the aqueous cleavage of the Ga-As bond of Ga(OH)2(H2O)-AsH2 (a cluster model of GaAs) by OH⁻ (4 further explicit waters, etchant at 1 mol/L, hydrolysis) was studied in ωB97M-V/SMD//B3LYP-D4 (remark: this method missed its lab check; includes the metal's uptake of water; the metal may hold too few waters), where its electronic energy of the pre-reaction complex with respect to the separated reactants equals -133.7 kJ/mol, its electronic energy of the intermediate relative to the separated reactants (with the bond broken and no new group other than water on the metal) equals -54.5 kJ/mol, its relative electronic energy of TS2 (H transfer, separated reactants as zero) equals -39.1 kJ/mol and its E_el(product complex) − E_el(separated reactants) equals -111.9 kJ/mol.
Within optB88-vdW//rev-vdW-DF2, Ti(N(CH3)2) adsorbed on Si-terminated TiSi(210) (axes b < c < a) (remark: the same calculation in rev-vdW-DF2 missed its lab check) is found to have a formation energy taking Ti(s), CH₄(g), NH₃(g) and H₂(g) as the reference states of 1.18 eV.
Within rev-vdW-DF2, the band of the symmetric Si-H stretch of SiH3 bonded to Ge (one mode per cell) at the reacting site after the step SiH3Cl(g) → SiH3* + Cl* (at the two atoms of one dimer (bare Ge and bare Ge)) on Si(001)-(2×1) slab with the remaining surface sites passivated by hydrogen (supercell cross-section 2.4 nm²) (remark: not checked against measurements; the product may have lower forms) is found to have an infrared band strength per cell for out-of-plane polarisation of 15 km/mol.
Within DFT-LDA, (Ca, Nb)-codoped w-GaN with Ca on 16.7% and Nb on 8.33% of cation sites (stress-free, Ga₃₆Ca₈Nb₄N₄₈ SQS supercell, one configuration) (remark: not checked against measurements) is found to have a basal-plane static dielectric constant at fixed strain of 11.67 and a static relative permittivity ε_r along c at constant strain of 13.18.